DFT results

Crystal	Symmetry	System	Method	Remark	Result
single Bi atom on free-standing graphene with a six-atom vacancy (one ring removed) whose 6 edge atoms are each terminated by one F	-	-	r2SCAN+rVV10	this method missed its lab check; a lower state that displaces an atom of the sheet isn't counted; a site away from the opening is lower	binding energy at the most stable site, relative to the free atom (positive = bound) 0.12 eV; formation energy at the most stable site, referenced to bulk Bi 2.43 eV; ΔE at the most stable site, relative to an adatom on the defect-free sheet 0.06 eV
one gold atom on a free-standing graphene sheet with a double-vacancy defect	-	-	rev-vdW-DF2 on r2SCAN+rVV10 geometries	the same calculation in r2SCAN+rVV10 missed its lab check	binding energy at the most stable site, relative to the free atom (positive = bound) 4.19 eV; transition-state energy for penetration relative to the free atom -4.19 eV; ΔE at the most stable site, relative to an adatom on the defect-free sheet -3.81 eV; transition-state energy of through-layer migration, adatom on the pristine layer as reference -3.81 eV
one Cu atom on free-standing monolayer 1H-MoS2 with a vacancy of one Mo and all its six S neighbours	-	-	rev-vdW-DF2 on r2SCAN+rVV10 geometries	the same calculation in r2SCAN+rVV10 missed its lab check; the empty opening is metastable	binding energy at the most stable site, relative to the free atom (positive = bound) 4.73 eV; ΔE at the most stable site, relative to an adatom on the defect-free sheet -3.38 eV
Mo	#229	Ti_Mo-N_i pair, supercell size: 108 sites	PBEsol on rescaled r2SCAN geometries	not checked against measurements; the interaction reaches far, so further shells and periodic images may matter	binding energy of the lowest-energy configuration found (positive = attractive) 0.556 eV
single Sr atom on a freestanding h-BN sheet, one layer thick, with one B atom removed	-	-	r2SCAN+rVV10	this method missed its lab check	binding energy at the most stable site, relative to the free atom (positive = bound) 6.91 eV; transition-state energy for penetration relative to the free atom -2.22 eV; formation energy at the most stable site, referenced to bulk Sr -4.93 eV; energy relative to bulk Sr at the transition state for passing through -0.24 eV; ΔE at the most stable site, relative to an adatom on the defect-free sheet -6.68 eV; transition-state energy of through-layer migration, adatom on the pristine layer as reference -1.99 eV
single W atom on freestanding pristine monolayer 1T-PtSe$_{2}$	-	-	r2SCAN+rVV10	this method missed its lab check; may not be converged	binding energy at the most stable site, relative to the free atom (positive = bound) 5.49 eV; transition-state energy for penetration relative to the free atom -4.43 eV; formation energy at the most stable site, referenced to bulk W 2.87 eV; energy relative to bulk W at the transition state for passing through 3.93 eV
one Sb atom on suspended single-layer 1H-WSe$_{2}$ with two vertically aligned Se vacancies, one per face	-	-	r2SCAN+rVV10	this method missed its lab check	binding energy at the most stable site, relative to the free atom (positive = bound) 2.75 eV; transition-state energy for penetration relative to the free atom -0.18 eV; formation energy at the most stable site, referenced to bulk Sb 0.04 eV; energy relative to bulk Sb at the transition state for passing through 2.61 eV; ΔE at the most stable site, relative to an adatom on the defect-free sheet -2.50 eV; transition-state energy of through-layer migration, adatom on the pristine layer as reference 0.07 eV
Cu	Fm-3m	N-S pair (interstitial N and S on Cu's site), 108-site supercell, 3.36 Å apart, sharing no host neighbours, N beside 6 Cu	PBEsol on rescaled r2SCAN geometries	not checked against measurements	pair binding energy (positive when binding is favorable) 0.136 eV
Al	#225	interstitial H-H pair, 3.61 Å pair in a 108-site cell, 4 Al in the first shell of each H, 1 host atom common to both	PBEsol on rescaled r2SCAN geometries	not checked against measurements; takes r2SCAN's k-mesh correction, which is too large for this functional	pair binding energy (positive when binding is favorable) -0.017 eV
single Na adatom on a free-standing pristine 1H-WSe$_{2}$ monolayer	-	-	HSE06+rVV10 on r2SCAN+rVV10 geometries	the same calculation in r2SCAN+rVV10 missed its lab check	binding energy at the most stable site, relative to the free atom (positive = bound) 0.73 eV; transition-state energy for penetration relative to the free atom 5.35 eV
one Cr atom on free-standing graphene with a divacancy whose 4 rim atoms each carry one H	-	-	rev-vdW-DF2 on r2SCAN+rVV10 geometries	the same calculation in r2SCAN+rVV10 missed its lab check; a lower state that displaces an atom of the sheet isn't counted	binding energy at the most stable site, relative to the free atom (positive = bound) 1.20 eV; ΔE at the most stable site, relative to an adatom on the defect-free sheet -0.79 eV
single Pd atom on free-standing graphene with a six-atom vacancy (one ring removed) whose 6 edge atoms are each terminated by one H	-	-	r2SCAN+rVV10	this method missed its lab check	binding energy at the most stable site, relative to the free atom (positive = bound) 1.74 eV; transition-state energy for penetration relative to the free atom -1.03 eV; formation energy at the most stable site, referenced to bulk Pd 2.70 eV; energy relative to bulk Pd at the transition state for passing through 3.41 eV; ΔE at the most stable site, relative to an adatom on the defect-free sheet -0.22 eV; transition-state energy of through-layer migration, adatom on the pristine layer as reference 0.49 eV
one Ga atom on free-standing graphene with a divacancy whose 4 rim atoms are replaced by O	-	-	RPBE on r2SCAN+rVV10 geometries	the same calculation in r2SCAN+rVV10 missed its lab check	binding energy at the most stable site, relative to the free atom (positive = bound) 0.45 eV; transition-state energy for penetration relative to the free atom 1.31 eV; ΔE at the most stable site, relative to an adatom on the defect-free sheet 0.03 eV; transition-state energy of through-layer migration, adatom on the pristine layer as reference 1.79 eV
lone ruthenium (Ru) atom on free-standing pristine monolayer h-BN, lattice stretched 2% in both in-plane directions	-	-	RPBE on r2SCAN+rVV10 geometries	the same calculation in r2SCAN+rVV10 missed its lab check	binding energy at the most stable site, relative to the free atom (positive = bound) 0.53 eV; transition-state energy for penetration relative to the free atom 4.56 eV
single Pb adatom on free-standing monolayer h-BN containing a B monovacancy with its 3 edge atoms substituted by O	-	-	r2SCAN+rVV10	this method missed its lab check	binding energy at the most stable site, relative to the free atom (positive = bound) 0.64 eV; transition-state energy for penetration relative to the free atom 5.34 eV; formation energy at the most stable site, referenced to bulk Pb 2.46 eV; energy relative to bulk Pb at the transition state for passing through 8.44 eV; ΔE at the most stable site, relative to an adatom on the defect-free sheet -0.11 eV; transition-state energy of through-layer migration, adatom on the pristine layer as reference 5.87 eV
one Ga atom on free-standing monolayer 1H-WSe2 with one W vacancy	-	-	HSE06+rVV10 on r2SCAN+rVV10 geometries	the same calculation in r2SCAN+rVV10 missed its lab check	binding energy at the most stable site, relative to the free atom (positive = bound) 5.52 eV; ΔE at the most stable site, relative to an adatom on the defect-free sheet -4.62 eV